Compound	Symmetry	System	Theory	Remark	Result
Al<sub>3</sub>B<sub>3</sub>Sb<sub>4</sub>As<sub>2</sub>	#156	-	HSE06	without LO-TO splitting	highest zone-center phonon 614 cm-1
C<sub>6</sub>N<sub>6</sub>O<sub>3</sub>	#4	ε<sub>biax</sub> = +2.25% in the (001) plane	PBEsol+D3	doubtful	hole mass (harmonic mean over directions) 4.808 m_e
AgCuHgSiSe<sub>4</sub>	#82	-	PBEsol+D3(BJ)	-	reflectance at 589 nm 28.62 %; refractive index at 589 nm 2.993; extinction coefficient at 589 nm 0.909; refractive index at 193 nm 1.865; extinction coefficient at 193 nm 1.860
Al<sub>3</sub>PAs<sub>2</sub>	#119	-	PBEsol	-	lowest optical phonon at the zone centre (negative if imaginary) 88.25 cm⁻¹; mean electronic relative permittivity 9.120; long-wavelength refractive index (mean over directions) 3.020